[PBEsol+DMFT] NiPt2Fe (space group #123), -1.5% biaxial strain in the (001) plane: largest lasting moment of a d shell in the paramagnet = 2.803 μB, largest instantaneous moment of a d shell = 2.973 μB
[PBEsol+DMFT] FeMn (space group #51): largest lasting moment of a d shell in the paramagnet = 0.314 μB, largest instantaneous moment of a d shell = 2.053 μB, mass enhancement of the quasiparticles = 1.483